Computed values

Task: estimate the rev-vdW-DF2 result for AlCpI2 adsorbed on Al-terminated θ-CuAl2(001) (remark: this method missed its lab check on binding energies; an adsorbate has partly split).
Answer: harmonic free energy of adsorption at 10 Pa and 200 °C -0.82 eV, harmonic free energy of adsorption at 10 Pa and 300 °C -0.55 eV and harmonic free energy of adsorption at 10 Pa and 400 °C -0.29 eV

Q: What does r²SCAN molecular dynamics give for the recoil ejection of H from the surface of β polymorph of Si3N4 with 6.0 OH and 6.0 NH per nm² on its (0001) facet (PKA: H with 1 H–O bond to the surface, depth from topmost atom: 0.07 Å, E_PKA = 7.51 eV, direction: outward normal, cell: 1.50 nm², temperature: 0 K, one trajectory)?
A: The peak magnitude of the restoring force acting on the H recoil is 5.39 eV/Å, the H rise at F_max is 1.23 Å, the polar ejection angle θ as the H clears the surface is 65 degrees, the lateral kinetic energy of the H atom as it clears the surface is 1.71 eV, the slab kinetic energy as the H atom clears the surface is 0.16 eV and the maximum atomic displacement in the slab as the H atom clears the surface is 0.31 Å.

Q: What does r²SCAN+rVV10 give for the band of the antisymmetric C-H stretch of CH3 bonded to N (the 3rd highest in wavenumber of 4 such; 2 modes per cell) at the reacting site after the step Hf(NEtMe)4 → Hf(NEtMe)3* + NEtMe* on bare α-quartz SiO2(0001), closed by siloxane bridges (1.4 nm² surface cell) (remark: the product may have lower forms)?
A: The avg. bond length (stretching bonds) is 1.094 Å and the Cartesian spring constant between the bonded atoms along the internuclear axis is 29.4 eV/Å².

Q: What does PBEsol ΔSCF on r²SCAN+rVV10 geometries give for a surface Ni atom (bonded to H, 6 Al and 4 Ni, and to Ge of the adsorbate; level with the adsorbate-free surface's top heavy atom; one of 2 alike) beside reacted GeH4 (split into GeH3 (on Ni) and H (on Ni)) on bare NiAl(110) surface (surface concentration Γ = 1.08 nm⁻²) (remark: its lab check passed, but had no case like this; other products may be lower)?
A: The Ni 2p3/2 core-level binding energy relative to E_F (calibrated against one experimental peak) is 853.00 eV and the Ni 2p3/2 core-level shift with respect to the substrate line is 0.13 eV.

Task: estimate the harmonic transition-state theory on optB88-vdW//rev-vdW-DF2 result for O–O bond breaking (O2* → 2 O*) on Ir(111) at an acac precoverage of 1.9 per nm² (1.61 nm² cell, acac: acetylacetonate) (remark: the same calculation in rev-vdW-DF2 missed its lab check on clean surfaces' barriers; an adsorbed state may be short-lived; the barrier may be too high, as the path starts above the reactants' lowest state).
Answer: log10 k_f(200 °C) in s⁻¹ 10.2, log10 k_f(300 °C) in s⁻¹ 10.7 and log10 k_f(400 °C) in s⁻¹ 11.1

Q: What does transition-state theory on r²SCAN+rVV10 give for the etch step *ReCl2 + *Cl → ReCl3(g) (the Re is an adatom, and takes Cl from the terrace) on Re(0001) with 5.7 Cl per nm² on its terrace (1.05 nm² cell) (remark: not checked against measurements; the products lie above the transition state)?
A: The log10 of the barrier-crossing rate constant in s⁻¹ at 25 °C is -4.5, the log10 of the barrier-crossing rate constant in s⁻¹ at 250 °C is 2.9 and the log10 of the barrier-crossing rate constant in s⁻¹ at 600 °C is 6.8.

Task: estimate the PBEsol on r²SCAN+rVV10 geometries result for a freestanding AlN thin film with (0001) orientation and 3 cation layers derived from the wurtzite structure (P63mc) (2×2 cell, with 1 × (N³⁻ added on the positive face and N³⁻ taken off on the negative face) per 33 Å² cell) (remark: not checked against measurements; unsure, as the film's gap is nearly or fully closed in r2SCAN+rVV10; rough, as the bare film leaves this phase).
Answer: reaction energy per pair of charges placed on the surfaces, relative to the clean slab (negative if favourable) 5.629 eV

Q: What does LAK on r²SCAN geometries give for an In atom (bonded to 5 O; to 6 O without the defect; 3.68 Å from the defect) at interstitial H (charge -1; as H on metal; nearest metals Ga at 1.7 Å, In at 2.0 Å, Ga at 3.3 Å, In at 3.3 Å and In at 3.4 Å) in amorphous In-Ga mixed oxide with a molar In-to-Ga ratio of 1:1 (remark: such values missed their lab check, which had only other elements; a learned potential made the glass; usually not the lowest form at this charge)?
A: The QCC C_Q for In-115 is 249 MHz.